amorphous In-Ga-Zn oxide (In:Ga:Zn = 2:1:3), O atom (neighbours Ga at 1.84 Å (which has 4 O), In at 2.13 Å (5 O), In at 2.15 Å (5 O); 2.36 Å from the defect) at an O vacancy (charge 0; the missing O was bonded to 1 In, 1 Ga and 2 Zn; nearest metals Zn at 1.6 Å, Zn at 1.6 Å, In at 2.0 Å, Ga at 2.3 Å and Zn at 3.3 Å) by HSE06 on r2SCAN geometries (remark: such values missed their lab check; a learned potential made the glass; the sign means little, as η is near 1) => ¹⁷O quadrupole coupling constant (C_Q) 2.50 MHz, η (EFG) 0.77
wurtzite AlN (P63mc), As on Al's site, net spin 0 μB at charge +2 and 1 μB at charge +1 by DFT (r2SCAN) (remark: one charge is never the lowest (negative U); from an extrapolated curve; such barriers missed their lab check, and real ones can be far lower) => classical activation energy for electron capture at charge +2, from the CC diagram 0.18 eV
bare Au(111), ordered monolayer of the alkyne C8H6 (R-C≡CH → RCC* + ½ H2, R = phenyl), 3.92 molecules per nm², 2 per cell by rev-vdW-DF2 (remark: this kind of calculation missed its lab check; such tilts were far too large; without the herringbone reconstruction) => average tail tilt angle from the surface normal 36 °
bare α-quartz SiO2(0001), closed by siloxane bridges, band of the rock of CH3 bonded to Si (the highest in wavenumber of 3 such; 3 modes per cell) at the reacting site after the step SiMe3(NMe2) → SiMe3* + NMe2*, 1.4 nm² cell by r2SCAN+rVV10 (remark: such values missed their lab check in r2SCAN+rVV10; the product may have lower forms) => intensity-weighted band center in the harmonic approximation 859 1/cm, harmonic vibrational frequency upon H-to-D isotopic substitution 747 1/cm
zinc-blende GaP, N–Cd defect pair ($\mathrm{N_{P}}$–$\mathrm{Cd_{Ga}}$), charge-state-specific ground-state geometry by DFT (r2SCAN) (remark: not checked against measurements) => min eig(P$_{ij}$), elastic dipole tensor, q = -1, E$_{F}$ − E$_{VBM}$ = 0 (positive for expansion) -7.7 eV, intermediate principal value of the force dipole tensor (elastic dipole, positive for dilation of the crystal) in the -1 charge state, E$_{F}$ at the valence band top -7.7 eV, maximum principal elastic dipole, charge -1, E$_{F}$ − E$_{VBM}$ = 0 (positive for expansion) -5.0 eV
a-Ga-Zn-O (cation ratio Ga:Zn = 5:1), O atom (bonded to 2 Ga and 1 Zn; 3.08 Å from the defect) at an O vacancy holding two H (charge 0; as two H on metals; the missing O was bonded to 3 Ga; nearest metals Ga at 1.7 Å, Ga at 1.9 Å, Ga at 2.1 Å, Zn at 2.9 Å and Ga at 3.0 Å) by LAK on r2SCAN geometries (remark: such values missed their lab check; a learned potential made the glass) => ¹⁷O quadrupole coupling constant (C_Q) 5.24 MHz
hydrogen-passivated Si(100)-2×1 surface with a single H on every dimer atom, C atom (in C7H9Mn; bonded to 2 H and 2 C) of the adsorbed product of the step Si-H* + Mn(EtCp)2 → Si-Mn(EtCp)* + EtCpH, adsorbate coverage of 0.85 per nm² by PBEsol ΔSCF on r2SCAN+rVV10 geometries (remark: not checked against measurements; the free molecule's spin state is unsure; the product may have lower forms) => C 1s XPS peak shift in binding energy, referenced to C with 4 bonded H neighbours in CH$_{4}$ vapour -0.82 eV
bilayer of GaSe-type Ga2SeTe (Te-Ga-Ga-Se from the bottom) on SnSe2 in AbC AccA stacking, stacking written from the bottom layer up, anion sites capitalized, lattice mismatch fully accommodated by strain by DFT (LDA) (remark: not checked against measurements; rough, as the gap is nearly or fully closed) => valence band edge E$_{v}$ relative to the vacuum above the top surface -5.316 eV, energy of the conduction band bottom with the top-side vacuum level set to zero -5.329 eV
bare Pt(111), Cl atom (in ClF; bonded to F, and to Pt of the surface) of reacted ClF3 (split into ClF (on Pt) and 2 × F (on Pt)), coverage 0.94 per nm² by RPBE ΔSCF on r2SCAN+rVV10 geometries (remark: its lab check passed, but had no case like this; other products may be lower) => Cl 2p3/2 core-level binding energy relative to E$_{F}$ (calibrated against one experimental peak) 199.44 eV
Aurivillius-phase SrBi$_{2}$Ta$_{2}$O$_{9}$ (Cmc2$_{1}$, orthorhombic), Se-on-O substitution, lattice site of multiplicity 8 and Wyckoff letter b, bonded to 1 Ta, bond lengths averaging 1.89 Å by DD-RSH-CAM (remark: a further charge may be stable) => highest thermodynamically stable charge state 6 e, minimum stable charge q$_{min}$ 0.00 e
tetragonal rutile SnO$_{2}$, Si-on-Sn substitution, total spin moment of 1 μB in the +1 charge state and 0 μB in the 0 charge state by HISS (remark: this method missed its lab check) => E(+1/0) - E$_{VBM}$ 1.18 eV, E$_{CBM}$ - E(+1/0) 2.87 eV
2H-WSe$_{2}$, vacancy–O defect pair ($\mathrm{V_{W}}$–$\mathrm{O_{Se}}$), 2H polytype, at the measured lattice, charge -2, C1 but nearly Cs symmetry, local vibrational mode: the 2nd highest of 3, an asymmetric W-O-W stretch by DFT (r2SCAN) (remark: the ground state's spin is unsure) => harmonic wavenumber shift Δν on substituting ¹⁸O for ¹⁶O at the defect's oxygen site -25.2 1/cm
8-formula-unit perovskite SrZrO$_{3}$ cell containing 2 Sc in place of Zr and 1 vacant O site, lowest-energy ordering sampled, stress-free Pm structure, pseudocubic axes labeled so that a ≤ b ≤ c by DFT-PBEsol (remark: not checked against measurements) => lattice constant a 4.077 Å, cell parameter along the b axis 4.078 Å, lattice parameter c 4.085 Å, cell volume divided by the number of formula units 67.91 Å3, avg. ∠M–X–M (X = anion linking MX₆ octahedra) 155.6 °, largest cell-angle deviation Δθ$_{max}$ from 90° 0.4 °
dissociation of adsorbed SiH$_{3}$N(CH$_{3}$)$_{2}$ into adsorbed N(CH$_{3}$)$_{2}$ and SiH$_{3}$ on Si-terminated TaSi$_{2}$(10-12) with 17.7 preadsorbed Ta atoms per nm², A = 1.53 nm² by rev-vdW-DF2 (remark: this method missed its lab check on clean surfaces' barriers; the layer has a lower arrangement that the search missed; the clean surface's value is doubtful; further bonds break past the saddle) => TS energy shift, covered minus clean surface, gas-referenced -2.03 eV
hydroxylated α-phase Al$_{2}$O$_{3}$(0001) at 15.3 bridging OH per nm², reaction O-H* + B(NMe2)3 → O-B(NMe2)2* + HNMe2 (first ligand exchange), simulation cell of area 1.37 nm² by HSE06-D3(BJ)//r2SCAN+rVV10 (remark: not checked against measurements) => reactant E$_{ad}$ (negative for exothermic adsorption) -0.86 eV, reaction energy with reactants and products at infinite separation 0.25 eV, ΔE$_{rxn}$ (separated reactants → separated products, best site found) 0.06 eV, energy of the adsorbed products relative to the separated reactants, prior to desorption -0.25 eV, energy of desorption of the volatile reaction product 0.50 eV
bare ruthenium (0001) substrate, band of the antisymmetric N-C stretch of CH3 bonded to N (mixed with the rock of CH3 bonded to N; one mode per cell) at the reacting site before the step NMe2* + H* → HNMe2 (earlier: HNMe2 dissociates at a bond to H), simulation cell of 1.0 nm² by r2SCAN+rVV10 => average bond length for the stretching mode 1.463 Å, Cartesian interatomic force constant along the bond 18.4 eV/Å², assigned motion's contribution to the vibrational band 54 %